Pt3TaCa2Ge4 [C222] was studied in r²SCAN, where its a equals 5.871 Å, its b lattice parameter equals 5.876 Å and its cell parameter along the c axis equals 11.05 Å.
Within r²SCAN, Cl substituting for Se (site 4 of 4) in KLaGeSe4 [P21] (1 in 16) is found to have an a of 7.009 Å, a b lattice parameter of 7.144 Å, a cell parameter along the c axis of 9.033 Å, a mean shortest interatomic distance from the doping site of 2.843 Å and a ΔV_atom/V_atom of 0.642 %.
YLaGeSe [R3m] was studied in r²SCAN, where its a equals 4.265 Å and its cell parameter along the c axis equals 21.02 Å.
Hg substituting for B (next to 2 As and 2 Sb) in B5P2As2Sb [Imm2] (1 in 25) was studied in r²SCAN, where its a equals 3.424 Å, its b lattice parameter equals 3.370 Å, its cell parameter along the c axis equals 24.41 Å, its average nearest-neighbor distance at the 4-coordinate dopant site equals 2.485 Å and its ΔV_atom/V_atom equals 3.138 %.
Ga substituting for In (12-fold site) in In4Co [R-3m] (1 in 28) was studied in r²SCAN, where its a equals 6.973 Å, its cell parameter along the c axis equals 8.620 Å, its average nearest-neighbor distance at the 12-coordinate dopant site equals 3.457 Å and its ΔV_atom/V_atom equals -0.439 %.
Mg substituting for Zn (site 3 of 4) in CdZnTe2 [P1] (1 in 8) was studied in r²SCAN, where its a equals 4.475 Å, its b lattice parameter equals 8.653 Å, its cell parameter along the c axis equals 13.96 Å, its average nearest-neighbor distance at the 4-coordinate dopant site equals 2.783 Å and its ΔV_atom/V_atom equals 1.094 %.
Within r²SCAN, Cr2Mo3N5 [P-6m2] is found to have an a of 2.796 Å and a cell parameter along the c axis of 13.70 Å.
Within PBEsol, a (010) film of IrAsTe (about 12 Å thick) is found to have an a of 6.166 Å, a b lattice parameter of 6.166 Å, a mean nearest-neighbour distance of 2.489 Å and a z_max − z_min of the atomic positions of 10.78 Å.
Sc substituting for Ca in WCaO4 [I41/a] (1 in 8) was studied in r²SCAN, where its a equals 5.195 Å, its cell parameter along the c axis equals 11.23 Å, its average nearest-neighbor distance at the 8-coordinate dopant site equals 2.272 Å and its ΔV_atom/V_atom equals -2.732 %.
Pd3Hf [R-3m] was studied in r²SCAN, where its a equals 5.617 Å, its cell parameter along the c axis equals 20.80 Å, its volumetric mass density equals 13.09 g/cm^3, its mean nearest-neighbour distance equals 2.787 Å and its shortest interatomic distance equals 2.769 Å.
Within PBEsol, Sn3In12Mg [P4/mmm] is found to have an a of 4.530 Å and a cell parameter along the c axis of 19.77 Å.
Ni5PtFe2 [Cmmm] was studied in PBEsol, where its a equals 7.140 Å, its b lattice parameter equals 7.142 Å and its cell parameter along the c axis equals 3.544 Å.
P substituting for S (site 1 of 2) in Hf3ZrS2Se6 [P3m1] (1 in 8) was studied in r2SCAN+D3(BJ), where its a equals 3.732 Å, its cell parameter along the c axis equals 24.27 Å, its average nearest-neighbor distance at the 3-coordinate dopant site equals 2.547 Å and its ΔV_atom/V_atom equals -0.856 %.
Within r²SCAN, As substituting for Nb in A15 Nb3Ge (1 in 24) is found to have an a of 5.147 Å, an average nearest-neighbor distance at the 14-coordinate dopant site of 3.033 Å and a ΔV_atom/V_atom of 0.028 %.
Within r²SCAN, Sc substituting for Al in C11b AlCr2 [I4/mmm] (1 in 9) is found to have an a of 2.941 Å, a cell parameter along the c axis of 8.742 Å, an average nearest-neighbor distance at the 14-coordinate dopant site of 2.774 Å and a ΔV_atom/V_atom of 2.080 %.
Within r²SCAN, NbBaO3 [P63/mmc] is found to have an a of 5.975 Å and a cell parameter along the c axis of 9.414 Å.